Calculations on Bi2Sb4Te9 in P-3m1 with TPSS yield a computed Eg of 0.27 eV.